Calculated properties

RPBE+D3 run on ordered Sn0.5Ge0.5Se2, freestanding sheet finished: electron affinity = 5.17 eV
PW91 run on Sc2O3 (space group R3m), (11-20) surface, 8.5 Å film finished: electron affinity = 1.07 eV